At the r2SCAN meta-GGA level, Al7GaP3As4Sb (Pm) shows a directional harmonic mean hole mass ⟨1/mh*⟩⁻¹ of 0.296 mₑ, a highest zone-center phonon frequency of the computed cell of 433.4 cm-1 and an E_mix (ref. Ga8P3As4Sb and Al8P3As4Sb, both Pm) of 2.088 meV per atom.
At the LDA+U level, Mg2SnGeO6 (C2/m) (remark: doubtful) shows a directional harmonic mean hole mass ⟨1/mh*⟩⁻¹ of 1.980 mₑ.
According to r2SCAN meta-GGA, B2CSe (I-42d) has a directional harmonic mean hole mass ⟨1/mh*⟩⁻¹ of 0.332 mₑ, a G_VRH of 189.8 GPa, a Hill-averaged Young's modulus of 431.4 GPa, a C11 of 415.5 GPa and a C12 of 64.43 GPa.
At the mTASK level, Ba2AgCuTe2F2 (P-4m2) shows a directional harmonic mean hole mass ⟨1/mh*⟩⁻¹ of 0.713 mₑ.
According to rMGGAC, SrLa2S2F4 (I4/mmm) has a directional harmonic mean hole mass ⟨1/mh*⟩⁻¹ of 0.702 mₑ.
At the EV93 level, Al2Ge2O7 (C2/m) (remark: doubtful) shows a directional harmonic mean hole mass ⟨1/mh*⟩⁻¹ of 1.859 mₑ.
At the mTASK level, InAl2NP2 (I-4m2) shows a directional harmonic mean hole mass ⟨1/mh*⟩⁻¹ of 0.325 mₑ.
At the optB86b-vdW level, YIn2GaN4 (P-42m) shows a directional harmonic mean hole mass ⟨1/mh*⟩⁻¹ of 1.189 mₑ.
At the vdW-DF2 level, the calcium cadmium zinc sulfide CaCdZn2S4 (Amm2) shows a directional harmonic mean hole mass ⟨1/mh*⟩⁻¹ of 0.406 mₑ.
According to DFT (PBEsol), the sodium lithium tin oxide NaLi3Sn2O6 (P1) (remark: doubtful) has a directional harmonic mean hole mass ⟨1/mh*⟩⁻¹ of 2.183 mₑ.
At the r2SCAN meta-GGA level, TlPF4 (C2) (remark: doubtful) shows a directional harmonic mean hole mass ⟨1/mh*⟩⁻¹ of 3.241 mₑ.
At the BEEF-vdW level, Hf3S5Se (R3) shows a directional harmonic mean hole mass ⟨1/mh*⟩⁻¹ of 0.382 mₑ.
At the r2SCAN meta-GGA level, SrCaMgPSb (Cmc21) shows a directional harmonic mean hole mass ⟨1/mh*⟩⁻¹ of 0.492 mₑ.
According to DFT-LDA, SrYInSnO6 (R3) (remark: doubtful) has a directional harmonic mean hole mass ⟨1/mh*⟩⁻¹ of 2.471 mₑ.
At the BEEF-vdW level, In2Ga2TeS5 (Cm) shows a directional harmonic mean hole mass ⟨1/mh*⟩⁻¹ of 0.378 mₑ and an E_mix (ref. InGaTe3 and InGaS3, both Cmc21) of 13.13 meV per atom.
According to DFT (PBEsol), BaInP (P3m1) has a directional harmonic mean hole mass ⟨1/mh*⟩⁻¹ of 0.345 mₑ, a G_VRH of 22.00 GPa, a Hill-averaged Young's modulus of 55.35 GPa, a C11 of 72.63 GPa and a C12 of 18.95 GPa.
According to mBEEF, the molybdenum cadmium indium fluoride MoCdInF6 (P312) has a directional harmonic mean hole mass ⟨1/mh*⟩⁻¹ of 3.197 mₑ and a maximum local spin moment of 2.616 μB.
At the EV93 level, CdMg2S2Se (Cmc21) shows a directional harmonic mean hole mass ⟨1/mh*⟩⁻¹ of 0.792 mₑ.
At the r2SCAN meta-GGA level, the barium gold phosphide Ba2AuP (R3m) (remark: doubtful) shows a directional harmonic mean hole mass ⟨1/mh*⟩⁻¹ of 4.606 mₑ.
At the r2SCAN meta-GGA level, Ti2Ni2GeSi (R3m) shows a directional harmonic mean hole mass ⟨1/mh*⟩⁻¹ of 0.933 mₑ.
According to r2SCAN+D3(BJ), the silver hafnium tungsten oxide Ag2HfWO6 (R-3) has a directional harmonic mean hole mass ⟨1/mh*⟩⁻¹ of 2.029 mₑ.
At the DFT-LDA level, HfPb2GeO8 (Cmm2) shows a directional harmonic mean hole mass ⟨1/mh*⟩⁻¹ of 1.706 mₑ.
According to r2SCAN+D4, Al3P2As (I-4m2) has a directional harmonic mean hole mass ⟨1/mh*⟩⁻¹ of 0.335 mₑ.
According to optB88-vdW, CuC2N3 (Cmcm) (remark: doubtful) has a directional harmonic mean hole mass ⟨1/mh*⟩⁻¹ of 1.015 mₑ.
At the DFT (PBEsol) level, Cs5H4F (C2/m) (remark: doubtful) shows a directional harmonic mean hole mass ⟨1/mh*⟩⁻¹ of 1.272 mₑ.
According to TASK, NaAgCdSiTe4 (I-4) (remark: doubtful) has a directional harmonic mean hole mass ⟨1/mh*⟩⁻¹ of 0.591 mₑ.
At the HLE17 level, In2SeBr4 (I4/mmm) shows a directional harmonic mean hole mass ⟨1/mh*⟩⁻¹ of 0.712 mₑ.
At the r2SCAN+D4 level, Cd2Hg2S3Te (Pc) shows a directional harmonic mean hole mass ⟨1/mh*⟩⁻¹ of 0.219 mₑ and an E_mix (ref. Hg4S3Te and Cd4S3Te, both Pmn21) of 3.494 meV per atom.
According to r2SCAN meta-GGA, the cadmium mercury zinc sulfide CdHg2Zn2S5 (R3m) has a directional harmonic mean hole mass ⟨1/mh*⟩⁻¹ of 0.281 mₑ.
According to DFT-LDA, CsPdO6Cl (P312) (remark: doubtful) has a directional harmonic mean hole mass ⟨1/mh*⟩⁻¹ of 5.165 mₑ.
According to DFT (PBEsol), AgAlSeTe (I212121) has a directional harmonic mean hole mass ⟨1/mh*⟩⁻¹ of 0.302 mₑ, a G_VRH of 17.23 GPa, a Hill-averaged Young's modulus of 46.71 GPa, a Poisson's ratio νH in the Hill approximation of 0.355 and a longitudinal sound speed in the polycrystalline material of 3.816 km/s.
According to DFT (PBEsol), the magnesium tungsten oxide MgWO4 (P21/c) (remark: doubtful) has a directional harmonic mean hole mass ⟨1/mh*⟩⁻¹ of 3.508 mₑ.